Formula  Space group  Case  Theory  Remark  Result
Mg<sub>3</sub>ZnO<sub>4</sub>  Pmmm  ε_[010] = -1%, uniaxial  r²SCAN  -  lattice constant a 2.993 Å; lattice constant b 4.171 Å; lattice constant c 5.980 Å; density 4.499 g/cm³; mean distance to the nearest neighbour 2.086 Å; shortest distance from Mg to its first shell of neighbours 2.086 Å
Fe<sub>2</sub>RuGa<sub>3</sub>  P4/mmm  -  HSE  doubtful: it relaxed to a cell whose proportions differ from the given one's by over 8%  magnetic moment 1.0 μB per atom
MoRuHg  I4mm  -  PET-OMAD-S (machine-learned potential)  -  elastic constant C44 82.91 GPa; Poisson's ratio (Hill average) 0.323; longitudinal speed of sound in a polycrystal 4.379 km/s; transverse speed of sound in a polycrystal 2.240 km/s; elastic Debye temperature 295.5 K
TiNiAs  P63/mmc  -  r²SCAN  doubtful: it relaxed to a cell whose proportions differ from the given one's by over 8%  formation energy -0.7 eV per atom